Simulation summary

[DFT-PBEsol] Y2Ag2SeSTe2 in Cm: ΔE_mix vs. R-3m YAgSeTe and R-3m YAgSTe = 9.404 meV atom⁻¹